Computed values

Task: estimate the harmonic transition-state theory on RPBE//rev-vdW-DF2 result for the reaction CH4* → CH3* + H* on Si-terminated PtSi(011) (axes b < a < c).
Answer: log10 of the rate constant of the forward reaction in s⁻¹ at 200 °C -3.5, log10 of the rate constant of the forward reaction in s⁻¹ at 300 °C -1.1, log10 of the rate constant of the forward reaction in s⁻¹ at 400 °C 0.6, log10 of the backward rate constant in site⁻¹ s⁻¹ at 300 °C and unit coverages -7.3 and log10 of the reactive sticking coefficient at 300 °C -14.6

Q: What does harmonic transition-state theory on r2SCAN+rVV10//rev-vdW-DF2 give for the reaction Zn(dmap)* → Zn* + dmap* on Cu(111) (dmap: 1-dimethylamino-2-propoxide) (remark: the same calculation in rev-vdW-DF2 missed its lab check on barriers)?
A: The log10 of the rate constant of the forward reaction in s⁻¹ at 200 °C is 4.7, the log10 of the rate constant of the forward reaction in s⁻¹ at 300 °C is 6.1, the log10 of the rate constant of the forward reaction in s⁻¹ at 400 °C is 7.1 and the log10 of the backward rate constant in site⁻¹ s⁻¹ at 300 °C and unit coverages is 8.7.

Task: estimate the harmonic transition-state theory on r2SCAN+rVV10//rev-vdW-DF2 result for the reaction (Cp)* → cyclo[CCHCHCHCH]* + H* on Rh(111) precovered with 9.9 O per nm² (1.01 nm² cell) (remark: the same calculation in rev-vdW-DF2 missed its lab check on clean surfaces' barriers; the layer rearranges into a higher form than its reference, and a lower one may exist; the search may have missed a lower arrangement of the layer; the slab's lower magnetic state isn't used).
Answer: log10 of the rate constant of the forward reaction in s⁻¹ at 200 °C -2.8, log10 of the rate constant of the forward reaction in s⁻¹ at 300 °C 0.1, log10 of the rate constant of the forward reaction in s⁻¹ at 400 °C 2.2 and log10 of the backward rate constant in site⁻¹ s⁻¹ at 300 °C and unit coverages 10.8

Q: What does harmonic transition-state theory on RPBE//rev-vdW-DF2 give for the reaction MoH(CO)* → Mo(CO)* + H* on Mo(110)?
A: The log10 of the rate constant of the forward reaction in s⁻¹ at 200 °C is 8.9, the log10 of the rate constant of the forward reaction in s⁻¹ at 300 °C is 9.7, the log10 of the rate constant of the forward reaction in s⁻¹ at 400 °C is 10.3 and the log10 of the backward rate constant in site⁻¹ s⁻¹ at 300 °C and unit coverages is 11.4.

Task: estimate the harmonic transition-state theory on optB88-vdW//rev-vdW-DF2 result for the reaction Al(N(CH3)2)(C2H5)* → Al(C2H5)* + N(CH3)2* on Al-terminated Al3Ti(110) (remark: the same calculation in rev-vdW-DF2 missed its lab check on barriers).
Answer: log10 of the rate constant of the forward reaction in s⁻¹ at 200 °C 5.4, log10 of the rate constant of the forward reaction in s⁻¹ at 300 °C 6.8, log10 of the rate constant of the forward reaction in s⁻¹ at 400 °C 7.8 and log10 of the backward rate constant in site⁻¹ s⁻¹ at 300 °C and unit coverages 8.5

Task: estimate the harmonic transition-state theory on rev-vdW-DF2 result for C5H6(ad) → C5H5(ad) + H(ad) on the (110) facet of W (remark: this method missed its lab check on barriers).
Answer: log10 of the rate constant of the forward reaction in s⁻¹ at 200 °C 11.5, log10 of the rate constant of the forward reaction in s⁻¹ at 300 °C 11.8, log10 of the rate constant of the forward reaction in s⁻¹ at 400 °C 12.0, log10 of the backward rate constant in site⁻¹ s⁻¹ at 300 °C and unit coverages 5.3 and log10 of the reactive sticking coefficient at 300 °C 0.0

Task: estimate the harmonic transition-state theory on rev-vdW-DF2 result for the reaction CH2NH* → CH2N* + H* on N-terminated ε-TaN(10-11) (remark: this method missed its lab check on barriers).
Answer: log10 of the rate constant of the forward reaction in s⁻¹ at 200 °C -1.1, log10 of the rate constant of the forward reaction in s⁻¹ at 300 °C 1.4, log10 of the rate constant of the forward reaction in s⁻¹ at 400 °C 3.2, log10 of the backward rate constant in site⁻¹ s⁻¹ at 300 °C and unit coverages -2.8 and log10 of the reactive sticking coefficient at 300 °C 0.0

Q: What does harmonic transition-state theory on RPBE//rev-vdW-DF2 give for the reaction Ni(CH2CHCH2)(Cp)* + H* → Ni(Cp)* + CH3CHCH2* on Ni/Si-terminated NiSi(111) (remark: the barrier may be far too high, as the path may not begin at the reactant's lowest pose; only an estimate, as no saddle converged)?
A: The log10 of the forward rate constant in site⁻¹ s⁻¹ at 200 °C and unit coverages is -1.2, the log10 of the forward rate constant in site⁻¹ s⁻¹ at 300 °C and unit coverages is 1.4, the log10 of the forward rate constant in site⁻¹ s⁻¹ at 400 °C and unit coverages is 3.1 and the log10 of the backward rate constant in site⁻¹ s⁻¹ at 300 °C and unit coverages is -15.6.

Q: What does harmonic transition-state theory on optB88-vdW//rev-vdW-DF2 give for the fragmentation of surface-bound CH₃OH into surface-bound CH₃ and OH on the silicon-terminated (101̄1) face of MoSi₂ in its hexagonal form (remark: the same calculation in rev-vdW-DF2 missed its lab check on barriers; a structure isn't fully relaxed)?
A: The log10 of the rate constant of the forward reaction in s⁻¹ at 200 °C is 6.2, the log10 of the rate constant of the forward reaction in s⁻¹ at 300 °C is 7.6, the log10 of the rate constant of the forward reaction in s⁻¹ at 400 °C is 8.6, the log10 of the backward rate constant in site⁻¹ s⁻¹ at 300 °C and unit coverages is -8.2 and the log10 of the reactive sticking coefficient at 300 °C is -3.8.

Task: estimate the harmonic transition-state theory on rev-vdW-DF2 result for SiH₂I* dissociation into SiHI* and H* on the Si-terminated C49-TiSi₂(021) surface (a < c < b) (remark: this method missed its lab check on barriers).
Answer: log10 of the rate constant of the forward reaction in s⁻¹ at 200 °C 10.6, log10 of the rate constant of the forward reaction in s⁻¹ at 300 °C 11.0, log10 of the rate constant of the forward reaction in s⁻¹ at 400 °C 11.4 and log10 of the backward rate constant in site⁻¹ s⁻¹ at 300 °C and unit coverages 8.8

Q: What does harmonic transition-state theory on RPBE//rev-vdW-DF2 give for the formation of Al(N(CH₃)₂)2* and I* from Al(N(CH₃)₂)2I* on the Al₃Ta(110) slab terminated by Al atoms?
A: The log10 of the rate constant of the forward reaction in s⁻¹ at 200 °C is 9.6, the log10 of the rate constant of the forward reaction in s⁻¹ at 300 °C is 10.2, the log10 of the rate constant of the forward reaction in s⁻¹ at 400 °C is 10.6, the log10 of the backward rate constant in site⁻¹ s⁻¹ at 300 °C and unit coverages is 10.7 and the log10 of the reactive sticking coefficient at 300 °C is 0.0.

Q: What does harmonic transition-state theory on rev-vdW-DF2 give for CH₃CH₂CH₂CH(ads) → CH₃CH₂CH₂C(ads) + H(ads) on Si-terminated Mo₃Si(110) (remark: this method missed its lab check on barriers)?
A: The log10 of the rate constant of the forward reaction in s⁻¹ at 200 °C is 10.4, the log10 of the rate constant of the forward reaction in s⁻¹ at 300 °C is 10.9, the log10 of the rate constant of the forward reaction in s⁻¹ at 400 °C is 11.2 and the log10 of the backward rate constant in site⁻¹ s⁻¹ at 300 °C and unit coverages is 11.5.